When zinc blende BP (+2.25% (001) biaxial strain) is calculated with PBE, the ρ is 2.849 g cm⁻³, the mean NN distance is 1.993 angstrom, the smallest first-neighbour distance of boron is 1.993 angstrom, the distance from B to its farthest first-shell neighbor is 1.993 angstrom and the lattice strain perpendicular to the (001) planes is -0.970 %. In experiments on unstrained BP (sphalerite, F-43m), the density is 2.89 g/cm³ (300 K, pycnometry).
When alpha-NaFeO2-type InLiSe2 is calculated with PBE, the ρ is 5.246 g cm⁻³, the mean NN distance is 2.799 angstrom, the a is 3.957 angstrom, the lattice constant c is 19.59 angstrom and the shortest distance between indium and a neighbouring atom is 2.790 angstrom. As measured, InLiSe2 (orthorhombic, Pna21) has a density of 4.47 g/cm³.
We ran PBEsol on CCa2P2Y2 (space group P-6m2) and found that its ρ is 3.276 g cm⁻³, its mean NN distance is 2.627 angstrom, its a is 4.090 angstrom, its lattice constant c is 11.61 angstrom and its ⟨d_NN⟩ (P site, 6-fold coordination) is 2.869 angstrom.
When GeSi3Ti4 (space group R3) is calculated with LDA, the ρ is 4.901 g cm⁻³, the mean NN distance is 2.564 angstrom, the a is 6.768 angstrom, the lattice constant c is 8.926 angstrom and the ⟨d_NN⟩ (Ti site, 13-fold coordination) is 2.814 angstrom.
When HgB2TiO6 (space group R-3) is calculated with PBEsol, the ρ is 5.851 g cm⁻³, the mean NN distance is 1.539 angstrom, the a is 4.846 angstrom, the lattice constant c is 15.33 angstrom and the ⟨d_NN⟩ (Hg site, 6-fold coordination) is 2.390 angstrom.
When Sr2HfZrO6 (space group Pmna) is calculated with PBE, the ρ is 6.392 g cm⁻³, the mean NN distance is 2.182 angstrom, the a is 5.846 angstrom, the unit cell dimension b is 8.213 angstrom and the lattice constant c is 5.854 angstrom.
When Ag2S (space group Pn-3m) is calculated with PBEsol, the ρ is 5.447 g cm⁻³, the mean NN distance is 2.306 angstrom, the a is 5.326 angstrom and the ⟨d_NN⟩ (Ag site, 2-fold coordination) is 2.306 angstrom. When Ag2S (acanthite, P21/c) is measured, the density is 7.24 g/cm³ (calculated from X-ray cell).
We ran PBE on Ga9Lu2Sc (space group P-3m1) and found that its ρ is 7.681 g cm⁻³, its mean NN distance is 2.925 angstrom, its a is 5.947 angstrom, its lattice constant c is 7.216 angstrom and its ⟨d_NN⟩ (Ga site, 12-fold coordination) is 2.965 angstrom.
We ran PBEsol on BaCs2I6Sn (space group P4/m) and found that its ρ is 4.303 g cm⁻³, its mean NN distance is 3.311 angstrom, its a is 8.705 angstrom, its lattice constant c is 6.534 angstrom and its ⟨d_NN⟩ (Ba site, 6-fold coordination) is 3.325 angstrom.
We ran PBE on Al2BaO6Ti (space group Imm2) and found that its ρ is 5.013 g cm⁻³, its mean NN distance is 1.955 angstrom, its a is 5.589 angstrom, its unit cell dimension b is 7.543 angstrom, its lattice constant c is 5.267 angstrom and its ⟨d_NN⟩ (Ti site, 5-fold coordination) is 2.004 angstrom.
We ran PBEsol on CuKN2V (space group P-4m2) and found that its ρ is 4.028 g cm⁻³, its mean NN distance is 2.133 angstrom, its a is 3.491 angstrom, its lattice constant c is 6.144 angstrom and its ⟨d_NN⟩ (K site, 10-fold coordination) is 3.118 angstrom.
We ran rev-vdW-DF2 on C2Ge2Si3Ta (space group P3m1) and found that its ρ is 6.034 g cm⁻³, its mean NN distance is 2.068 angstrom, its a is 3.135 angstrom, its lattice constant c is 14.04 angstrom and its avg. 1NN shell distance (Ta site) is 2.314 angstrom.